Simulation summary

[BEEF-vdW on rev-vdW-DF2 geometries] bare Cu(110), ordered monolayer of the carboxylic acid C19H38O2 (R-COOH → RCOO* + ½ H2, R = octadecyl), 5.58 molecules per nm², 1 per cell (remark: not checked against measurements): work function of the uncoated surface = 4.65 eV
[optB88-vdW on rev-vdW-DF2 geometries] bare Ir(111) surface, ordered monolayer of the amine C10H6F17N (R-NH2 → RNH2*, R = 1H,1H,2H,2H-perfluorodecyl), 2-molecule cell, 3.14 molecules/nm² (remark: not checked against measurements; noisy by about 0.05 eV): work function of the uncoated surface = 5.78 eV
[optB88-vdW on rev-vdW-DF2 geometries] bare Al(111) surface, ordered monolayer of the alkyne C14H26 (R-C≡CH → RCC* + ½ H2, R = dodecyl), 1-molecule cell, 4.84 molecules/nm² (remark: not checked against measurements; noisy by about 0.05 eV): work function of the uncoated surface = 4.26 eV